Q: What does DFT-PBEsol give for Ba1 F6 Sn1 (space group No. 148)?
A: The formation enthalpy is -3.10 eV atom⁻¹.

Q: What does DFT-PBEsol give for SrPtZnAl2 (space group I4mm)?
A: The C$_{33}$ is 116.8 GPa, the C$_{44}$ is 42.77 GPa, the isotropically averaged Drude plasma energy is 5.438 eV, the in-plane Drude plasma frequency is 5.861 eV, the ħω_p,c is 4.475 eV and the product of resistivity and electron mean free path, averaged over directions is 11.35 10⁻¹⁶ Ω m².